According to DFT-r2SCAN, Cu2CdSiSe2S2 [Fmm2, orthorhombic] (at 300 K) has a κL of 3.4 W/m·K, a lattice thermal conductivity without isotope scattering of 3.4 W/m·K, a lattice thermal conductivity at a crystallite size of 100 nm of 1.7 W/m·K, a phonon thermal diffusivity of 1.8 mm²/s, an isochoric volumetric heat capacity of 1.83 MJ/(m³ K) and a heat-capacity-weighted anharmonic phonon linewidth as a percentage of frequency of 2.9.
According to DFT-r2SCAN, SrSc2O4 [Cmcm, orthorhombic] (at 600 K) has a lattice thermal conductivity along the a axis of 5.5 W/m·K, a lattice contribution to the b-axis thermal conductivity of 3.5 W/m·K and a lattice thermal conductivity along the c axis of 4.0 W/m·K.
At the DFT-r2SCAN level, ScWN3 [P21/m, monoclinic] (at 300 K) shows a lattice thermal conductivity along the a axis of 14 W/m·K, a lattice contribution to the b-axis thermal conductivity of 21 W/m·K and a lattice thermal conductivity along the c axis of 13 W/m·K.
At the DFT-r2SCAN level, GdMoO4Br [P-1, triclinic] (at 300 K) shows a lattice thermal conductivity along the a axis of 1.1 W/m·K, a lattice contribution to the b-axis thermal conductivity of 0.86 W/m·K and a lattice thermal conductivity along the c axis of 1.0 W/m·K.